When an unsupported (101) nanosheet comprising 6 cationic layers of t-ZrO₂ (P42/nmc) (indexed on a 3.6 × 3.6 × 5.2 Å cell, with 2 H2O taken up on each face, doped with 2 Gd for Zr and 1 O vacancy per 45 Å² cell, dopants in the second cation layer) is calculated with PBEsol on r2SCAN+rVV10 geometries (remark: not checked against measurements; includes a lasting rearrangement of the host), the solution energy (taking up bixbyite Gd2O3 and giving off monoclinic ZrO2) is -0.465 eV per Gd.